We ran DFT-HSE06 on Ba6SSe3Te2 (space group C2/m) (-2.4% biaxial strain in the (100) plane) and found that its lattice parameter a is 20.90 Å, its b-axis lattice constant is 4.640 Å, its length of lattice vector c is 9.314 Å, its crystallographic density D_x is 5.085 g cm⁻³, its nearest-neighbor distance averaged over all atoms is 3.248 Å and its minimum first-shell distance around Ba is 3.203 Å.